Simulation summary

Calculations on the band of the O-H stretch of weakly hydrogen-bonded OH bonded to Si (one mode per cell) at the reacting site after the step O-HfCl3* + MeNH2 → O-HfCl2(NHMe)* + HCl (earlier: HfCl4 binds at O-H and loses Cl as HCl) on alpha-cristobalite SiO2 (101) surface carrying 4.9 × 10¹⁴ single silanols/cm² (supercell cross-section 1.6 nm²) with rev-vdW-DF2 (remark: such values missed their lab check in r2SCAN+rVV10; the product may have lower forms) yield an ω_harm of 3664 cm-1.
With r²SCAN, we obtain for the complex formed by an interstitial F atom and Mg substituting for Si in 4H-carborundum (4H polytype, charge -1, C1 but nearly Cs symmetry, local vibrational mode: the 3rd highest of 6 found about its light atoms, mostly of atoms other than the defect's F and Mg) (remark: the structure changed as it relaxed; further local modes may be missing; may lie within the host's longitudinal optical band) a harmonic vibrational wavenumber of 979 cm-1.
With HSE06 at r2SCAN's lattice, we obtain for an interstitial C atom in zinc-blende gallium monoarsenide (charge +1, C2v symmetry, local vibrational mode: the 2nd highest of 2) a harmonic wavenumber for a supercell of 64 lattice sites with single-k-point sampling of 776 cm-1.
Calculations on a P interstitial in cubic gallium monophosphide (charge 0, Cs symmetry, local vibrational mode: the 2nd highest of 3 found about its light atoms) with r²SCAN (remark: less sure, as it changed much with one k-point; may lie within the host's longitudinal optical band) yield a harmonic vibrational wavenumber of 414 cm-1.
With PBEsol at r2SCAN's lattice, we obtain for F on O's site next to interstitial H in alpha-SnO (space group P4/nmm) (charge 0, C2 but nearly C2v symmetry, local vibrational mode: the highest of 3) a harmonic vibrational wavenumber of 1375 cm-1.
Calculations on the band of the O-H stretch of weakly hydrogen-bonded OH bonded to two Al and Mo (one mode per cell) at the reacting site before the step O-H* + (O)2MoF4* → (O)3MoF3* + HF (earlier: MoF6 binds at O-H and loses F as HF, then the grafted group loses F as HF to another O-H) on OH-terminated α-Al2O3(0001) with 15.3 bridging OH nm⁻² (supercell cross-section 1.4 nm²) with GGA-PBEsol (remark: such values missed their lab check in r2SCAN+rVV10) yield an ω_harm of 3613 cm-1.
Calculations on the complex formed by a C interstitial and Sn at a substitutional site in diamond (carbon) (charge -2, Cs symmetry, local vibrational mode: the 3rd highest of 6 found about its light atoms, mostly of atoms other than the defect's C) with r²SCAN (remark: the defect has a further local mode, which wasn't calculated) yield a harmonic vibrational wavenumber of 1508 cm-1 and an ω_harm (¹²C → ¹³C at one C 1.38 Å from defect C) of 1483 cm-1.
With GGA-PBEsol, we obtain for the band of the antisymmetric Si-C stretch of CH3 bonded to Si (one mode per cell) at the reacting site after the step SiMe3* → SiMe2* + Me* (earlier: SiMe3(NMe2) dissociates at its bond to NMe2) on pristine Al(111) slab (supercell cross-section 1.1 nm²) (remark: such values missed their lab check in r2SCAN+rVV10; the product may have lower forms) an ω_harm of 632 cm-1.